According to LDA, F6FeLi3 (P-31m) has a calculated widest DOS gap near the Fermi level EF of 1.182 eV.

According to PBE+D3, a nanosheet of γ-InSe (1 layer thick) has an E_vac − E_VBM of 5.96 eV.

According to PBEsol, LiAgCl2 (Pmmn) has a CBM effective mass of 0.38 mₑ.

According to PET-OMat-S (machine-learned potential), IrPd2NiGe2 (P4/nmm) has a B0 of 159 GPa.